Computed values

When NaBiTiSnO6 (space group R3) (-1% strain applied along the [11-20] axis) is calculated with PBEsol, the elastic strain energy is 0.746 meV per atom and the uniaxial stress σ (positive in tension) is -1.786 GPa.
We ran PBEsol on LiCr3O8 (space group Pnnm) (remark: not the ground state) and found that its modulus of rigidity (Hill average) is 43.33 GPa, its polycrystalline Young's modulus (Hill) is 101.0 GPa, its largest local magnetic moment (spin contribution) is 2.082 μ_B, its Hill-averaged Poisson ratio is 0.166, its isotropic aggregate V_P is 5.569 km s⁻¹ and its v_t (polycrystal) is 3.525 km s⁻¹.
We ran PBE on Sn4As (space group I4/mmm) and found that its volume is 26.3 Å^3/atom.
We ran HSE06@PBE on cesium hexafluorobismuthate (space group R-3) ((0001) in-plane biaxial strain of -1%) and found that its theoretical smallest direct gap is 5.091 eV.